Calculated properties

## bond-breaking step MoCl5* → MoCl4* + Cl* on chlorine-precovered molybdenum (110), 5.3 Cl nm⁻², 1.12 nm² of surface per periodic cell
rev-vdW-DF2 results
remark: this method missed its lab check on clean surfaces' barriers; the layer rearranges into a higher form than its reference, and a lower one may exist; the barrier may be too low, as DFT didn't follow the whole path; the clean surface's value is doubtful
difference in gas-referenced transition-state energy between the covered and clean surfaces (covered − clean): 2.00 eV

## reaction Ru(chd)* → Ru* + chd* on Ru(0001) precovered with 1.9 C6H6 per nm², 1.59 nm² cell, chd: 1,3-cyclohexadiene
rev-vdW-DF2 results
remark: this method missed its lab check on clean surfaces' barriers; the saddle is mainly another motion than the bond's breaking; the clean surface's cell may differ in width
difference in gas-referenced transition-state energy between the covered and clean surfaces (covered − clean): 2.21 eV